{"compound": "MnFeP2Te6", "space_group": "No. 146", "system": "2D form, number of layers: 1", "method": "LDA", "remark": "doubtful", "calculated VBM–CBM gap [eV]": 0.00}
{"compound": "WMoN (110)", "space_group": "No. 109", "system": "thickness t = 7.5 Å", "method": "r²SCAN", "calculated VBM–CBM gap [eV]": 0.00}